compound; symmetry; case; theory; remark; result
Mo; Im-3m; ordered alloy with Cd on 1 of 16 Mo sites, neutral Mo15Cd cell of symmetry Pm-3m, in tension along [100], other stresses relaxed; RPBE; "not checked against measurements; earlier instabilities weren't tested"; "ideal tensile strength (first peak of the true stress) 19.9 GPa; engineering tensile strain at the peak stress 11.7 %; change in the ideal tensile strength from the pure host's -27.2 %"
Σ13 (320)[001] symmetric tilt grain boundary in fcc Cu; -; pulled along its normal at 0 K with the lateral lattice held, 50-site bicrystal 3.6 Å across at its narrowest with boundaries 13 Å apart, 450 eV cutoff; DFT (r2SCAN); "not checked against measurements; usually a few % past an instability"; ideal tensile strength (the highest normal stress) 15.6 GPa